Calculated properties

compound & method & work of separation [J/m2] & minimum atom–atom distance between film and substrate [Å] & interfacial dipole [eV] \\
\hline
cubic KBr (100) deposited on cubic CdTe (100) & r2SCAN+rVV10 & 0.313 & 2.99 & -1.19 \\
trigonal BaSb$_{2}$O$_{6}$ (10$\bar{1}$1) deposited on anosovite-type Ta$_{3}$N$_{5}$ (001) & r2SCAN+rVV10 & 2.19 & 2.00 & 0.639 \\